- cryolite-type CrNa3F6: r2SCAN+U average discharge voltage to a 1.5 V cutoff vs. Li metal 2.01 V, capacity for lithium uptake on discharge to 1.5 V 342 mAh/g, volumetric change when discharged against lithium to a 1.5 V cut-off 10 %